Simulation summary

Within N12, a 2D sheet of Hf<sub>3</sub>PtSe<sub>8</sub> in C2/m, no. 12 (1 ML) (remark: doubtful: it includes the strain energy of another functional's geometry) is found to have an E<sub>f</sub> of -1.01 eV/atom.